{"compound": "SrW5Ge3", "space_group": "C2/c", "method": "DFT (r2SCAN)", "volume per atom [Å^3/atom]": 19.9}
{"compound": "cubic indium silicide InSi", "space_group": "F-43m", "method": "DFT (r2SCAN)", "volume per atom [Å^3/atom]": 27.6}